Task: estimate the r2SCAN with HSE06 band edges result for B substituting for Si (B_Si) in Ca3Al2Si3O12 [#230] (Δμ at the growth limit of lowest defect ΔH_f) (remark: further charges may be stable).
Answer: formation energy at the VBM for charge state +1 1.37 eV, formation energy at the VBM for charge state 0 2.58 eV and formation energy at the VBM for charge state -1 4.46 eV

Q: What does DFT-r2SCAN give for the (101) Ruddlesden-Popper SrLa2Al2O7 surface [#139] (terminated by a half-occupied layer of Sr over O)?
A: The specific surface energy is 1.44 J/m².

Task: estimate the r2SCAN+U result for the (11-1) surface of LaMoO4 [C2/c] (ending in half a plane of O over Mo, O, O, La, O, O, La, O, O, Mo, 2 O and Mo).
Answer: on-site magnetic moment μ of the outermost Mo atoms 0.40 Bohr magnetons

Q: What does r2SCAN with HSE06 band edges give for F substituting for O (F_O) in K3ErSi3O8(OH)2 [#62] (Wyckoff position 4c at (0.3, 0.25, 0.84), growth conditions giving the defect its lowest formation energy)?
A: The formation energy at the VBM for charge state +1 is -2.18 eV and the formation energy at the VBM for charge state -1 is 8.22 eV.

Task: estimate the r2SCAN+rVV10 with HSE06 band edges result for O substituting for As (O_As) in Ca2MgAs2 [#36] (4a site at (0, 0.18, 0.75)).
Answer: (+1/0) thermodynamic transition level above the valence band edge 1.45 eV, (+1/0) thermodynamic transition level below the conduction band edge 0.45 eV, (0/-1) thermodynamic transition level above the valence band edge 1.61 eV and (0/-1) thermodynamic transition level below the conduction band edge 0.29 eV

Task: estimate the r2SCAN+rVV10 result for the (101) surface of Na(H3PO4)(HSO4) [P21] (ending in Na over H).
Answer: specific surface energy 0.31 J/m²

Task: estimate the CCSD(T) embedded in RPA+ result for O diffusion via vacancies in TiO2 (rutile, charge state +2) (remark: In 72 sites r2SCAN's value is 1.66 eV, so it may not be converged with the cell's size; r2SCAN's value in the smaller cell, where this and the later corrections are taken, differs from the larger cell's by 0.22 eV; not checked against measurements).
Answer: hopping barrier ΔE_mig (single hop, 3rd shortest distance, d = 2.95 Å) 1.88 eV

Task: estimate the r2SCAN with HSE06 band edges result for F on S's site in Mg3ZnS4 [P-43m] (remark: further charges may be stable).
Answer: emission FWHM at room temperature for hole capture in charge state -1 0.61 eV

Q: What does DFT-r2SCAN give for the (11-1) BaCaCuO3 surface [#12] (terminated by Ba over O)?
A: The specific surface energy is 0.81 J/m².

Q: What does DFT-r2SCAN give for a random alloy of Mn0.75Ti0.25B [Pnma]?
A: The volume is 8.8 A^3/atom.

Task: estimate the DFT-r2SCAN result for the (10-11) kagome FeSn surface [#191] (terminated by a half-occupied layer of Fe over Sn).
Answer: on-site magnetic moment μ of the outermost Fe atoms 2.95 Bohr magnetons

Q: What does r2SCAN with HSE06 band edges give for a S interstitial (S_i) in ZnBe2S3 [#43] (Δμ at the growth limit of lowest defect ΔH_f)?
A: The formation energy at the VBM for charge state +2 is 2.06 eV, the formation energy at the VBM for charge state +1 is 2.25 eV, the formation energy at the VBM for charge state 0 is 2.93 eV and the formation energy at the VBM for charge state -2 is 9.85 eV.

When Y2O3 (Ia-3) is measured, the electron affinity is 1.84 eV.
Q: What does DFT-HSE06 give for the (01-11) A-type Y2O3 surface [#164] (terminated by O over Y, from the bulk band edges)?
A: The electron affinity χ is 0.60 eV.

Q: What does DFT-HSE06 give for the (001) surface of C6H3B3F9K3 [P-1] (ending in F over F and B, from the bulk band edges)?
A: The electron affinity χ is 1.56 eV.

Task: estimate the DFT-r2SCAN result for the (10-11) surface of TbMn6Sn6 [P6/mmm] (ending in 2 Sn over 3 Mn) (remark: 4f moments left out).
Answer: on-site magnetic moment μ of the outermost Mn atoms 4.09 Bohr magnetons

Q: What does r2SCAN+rVV10 with HSE06 band edges give for P substituting for S (P_S) in Ba2TiS4 [#62] (Wyckoff position 4c at (0.19, 0.25, 0.4), growth conditions giving the defect its lowest formation energy)?
A: The defect formation enthalpy with the Fermi energy at midgap is 1.78 eV.

Q: What does r2SCAN+rVV10 give for LaYRu [#107]?
A: The shortest Y–Ru bond length is 2.92 Å and the shortest La–Ru bond length is 3.01 Å.

Q: What does CCSD(T) embedded in RPA+ give for S_i diffusion in Al2O3 (corundum, charge state +2) (remark: this method missed its lab check)?
A: The three-dimensional diffusion barrier is 2.30 eV.

Task: estimate the DFT-HSE06 result for the (101) stannite-type Ag2ZnSnS4 surface (terminated by a half-occupied layer of Zn over S, from the bulk band edges).
Answer: electron affinity χ 4.80 eV

Task: estimate the DFT-r2SCAN result for a random alloy of Ca0.5Sr1.5CuO3 [#71].
Answer: average nearest-neighbor distance d(Sr–O) 2.58 Å and average nearest-neighbor distance d(Ca–O) 2.51 Å

Q: What does r2SCAN+rVV10 with HSE06 band edges give for a Br interstitial (Br_i) in SrThBr6 [#51]?
A: The emission FWHM at room temperature for hole capture in charge state -1 is 0.46 eV.

Task: estimate the r2SCAN+rVV10 result for AlPSe [#12].
Answer: volume 23.7 A^3/atom

Task: estimate the DFT-r2SCAN result for the (10-11) Hf5NiSn3 surface [#193] (terminated by Hf2Ni over Sn).
Answer: work function φ 3.70 eV

Q: What does r2SCAN+rVV10 with HSE06 band edges give for Sb substituting for Se (Sb_Se) in BiSiSe3 [#148] (remark: further charges may be stable)?
A: The (+1/-1) thermodynamic transition level above the valence band edge is 0.05 eV and the (+1/-1) thermodynamic transition level below the conduction band edge is 1.25 eV.

Q: What does r2SCAN with HSE06 band edges give for N on O's site in monoclinic ZrO2 [P21/c] (site 4e at 0.43 0.17 0.66) (remark: further charges may be stable)?
A: The (+3/+2) thermodynamic transition level above the valence band edge is 1.52 eV, the (+3/+2) thermodynamic transition level below the conduction band edge is 3.69 eV, the (+2/+1) thermodynamic transition level above the valence band edge is 1.67 eV, the (+2/+1) thermodynamic transition level below the conduction band edge is 3.54 eV, the (+1/0) thermodynamic transition level above the valence band edge is 1.71 eV and the (+1/0) thermodynamic transition level below the conduction band edge is 3.49 eV.

Q: What does DFT-r2SCAN give for the (0001) ScPtSn surface [#190] (terminated by a half-occupied layer of Pt over 3 Sn and, on the other side, terminated by a half-occupied layer of Pt over Sc3Pt)?
A: The averaged surface energy E_surf is 1.54 J/m² and the average isotropic surface stress (positive = tensile) is 0.7 N/m.

Task: estimate the DFT-r2SCAN result for the (0001) Mo2AlC surface [#160] (terminated by Mo over C, Mo and Al).
Answer: work function φ 4.67 eV

Task: estimate the r2SCAN with HSE06 band edges result for Zr substituting for Sc (Zr_Sc) in Sc2Se3 [#12] (4g site at (0, 0.33, 0), under growth conditions most favorable to the defect).
Answer: defect formation enthalpy with the Fermi energy at midgap -0.38 eV

Task: estimate the r2SCAN with HSE06 band edges result for antisite Hf on the Ca sublattice (Hf_Ca) in SrCa3Hf4O12 [#6] (1a site at (0.48, 0, 0.51)) (remark: further charges may be stable).
Answer: emission FWHM at room temperature for hole capture in charge state +1 0.68 eV

Q: What does DFT-r2SCAN give for Mn_i diffusion in BAs (zinc-blende, charge state +1, unpaired electrons: 4) (remark: this method missed its lab check)?
A: The three-dimensional diffusion barrier is 1.56 eV.

Q: What does DFT-r2SCAN give for a dilute As solute in Heusler Co2MnSi (remark: it replaces Si; with a chemical potential of -1.51 eV for the replaced atom)?
A: The heat of solution ΔH_sol from the pure element is -0.38 eV.

Q: What does DFT-HSE06 give for the (010) surface of CrTi2O5 [P-1] (ending in Cr2O2 over O, from the bulk band edges)?
A: The ionization energy is 4.43 eV.